Simulation summary

m-HfO₂(001), bare and reconstructed, then with O replaced by 2 Cl at 0.9 per nm², recoil ejection of Cl from the surface, single trajectory, topmost Cl bonded to 1 surface Hf atom and given 6.837 eV of kinetic energy along the outward normal, 1.06 nm² supercell, T = 0 K
functional: r2SCAN molecular dynamics
remark: the fragment may still share charge with the slab where its flight was stopped
F_restoring on Cl at t = 8.82 fs: 2.23 eV/Å
F_restoring on Cl at t = 18.62 fs: 2.30 eV/Å
F_restoring on Cl at t = 27.73 fs: 1.93 eV/Å
F_restoring on Cl at t = 39.95 fs: 1.47 eV/Å
F_restoring on Cl at t = 53.72 fs: 1.07 eV/Å
F_restoring on Cl at t = 69.08 fs: 0.74 eV/Å